Calculated properties

According to r2SCAN, of the electrons alone, at long wavelengths, magnesium aluminate (R32) has a refr. index of 1.506 and a birefringence magnitude of 0.035. In experiments on MgAl2O4 (cubic spinel, Fd-3m), the refractive index is 1.72 (ceramic).